DFT results

When a (11-20)-oriented HgAsP surface (P3m1) (7.0 Å film) is calculated with DFT-HSE06, the computed minimum direct band gap is 0.719 eV.

When BaCuBSe3 (C2/m) is calculated with DFT-r2SCAN, the computed minimum direct band gap is 1.047 eV.

We ran DFT-HSE06 on Cd2Zn3S4Se (Imm2) and found that its computed minimum direct band gap is 2.291 eV.

When a (11-20)-oriented KZnP surface (P63/mmc) (10.1 Å film) is calculated with DFT (LDA), the computed minimum direct band gap is 1.245 eV.

We ran DFT-HSE06 on a (100)-oriented Ga2BN3 surface (Imm2) (4.4 Å film) and found that its computed minimum direct band gap is 2.355 eV.

When lead titanium oxide (C2/m) is calculated with DFT-HSE06, the computed minimum direct band gap is 3.962 eV.

We ran r2SCAN+D3(BJ) on a (11-20)-oriented InAl2B2As5 surface (R3m) (5.7 Å film) and found that its computed minimum direct band gap is 0.651 eV.

When a (110)-oriented InSnI3 surface (C2/m) (4.3 Å film) is calculated with DFT-PBEsol, the computed minimum direct band gap is 2.378 eV.